First-principles data

At the r2SCAN level, the orthorhombic RbCuTe (110) surface in Cmcm shows a surface energy σ of 0.2 J/m2.

According to HSE06, Ag2Sc2SF6 in Fd-3m has a calculated band gap of 3.4 eV.

At the r2SCAN level, monoclinic Mo₂SiSe₄S₂ in P2₁/c shows a crystal density of 4.41 g/cm^3, a formation energy with respect to competing phases of 21 meV per atom and an E_coh of 4.28 eV/atom.

According to band alignment (HSE06, as a correction to r²SCAN), the (201) surface of SmHfTaO6 in P212121 (against: GaAs) (remark: about 0.9 eV less on a face of like energy; 4f levels left out) has a HSE06 CBO vs. GaAs of 2.45 eV.

According to r2SCAN, triclinic HfTa₉O₂₅ in P-1 (remark: the magnetic order is undecided) has a highest magnetic moment on any atom of 0.62 Bohr magnetons and a volume magnetization μ0M of 0.03 T.

According to optB86b-vdW, triclinic TlRu₁₁O₄₄(IO₃) in P1 has a formation energy from the elements of -0.7 eV/atom.

According to r2SCAN, monoclinic InAlSe₂ in C2/c has a r2SCAN electronic dielectric constant of 9.19.

At the r2SCAN level, monoclinic W₃₁N₄₈ in C2 shows an atomic volume of 11 Å³ per atom.

According to r2SCAN, orthorhombic Zr₂Cu₂Ga₃ in Cmcm has a crystal density of 7.54 g/cm^3, a formation energy with respect to competing phases of 9 meV per atom, an E_coh of 4.46 eV/atom and an electronic DOS g(EF) of 0.25 per eV per atom.

At the r2SCAN level, orthorhombic Zr₈Ge₈Sb₂AsTe₅ in Pmm2 shows a crystal density of 7.07 g/cm^3, a formation energy with respect to competing phases of 19 meV per atom, an E_coh of 4.81 eV/atom and an electronic DOS g(EF) of 0.22 per eV per atom.

At the r²SCAN+rVV10 level, the (010) surface of Cs2Cd3Te4 in Ibam shows a surface energy σ of 0.3 J/m2.

At the r²SCAN+rVV10 level, tetragonal MgBeSe₂ in I-42d shows a bulk modulus of 64 GPa.

At the r²SCAN+rVV10 level, the monoclinic Ni₃IrGe₄ (210) surface in Pm (spin-restricted) shows a surface energy σ of 1.8 J/m2.

According to r2SCAN, the monoclinic Rb₂Hf₅TaN₉ (101) surface in Cm has a surface energy σ of 1.2 J/m2.

According to r2SCAN, orthorhombic Mn₂Pt₅Ga in Pbam has a formation energy from the elements of -0.7 eV/atom.

At the r2SCAN level, V4Mo3Tc in R-3m shows a crystal density of 8.67 g/cm^3, a formation energy with respect to competing phases of 10 meV per atom, an E_coh of 5.45 eV/atom and an electronic DOS g(EF) of 0.55 per eV per atom.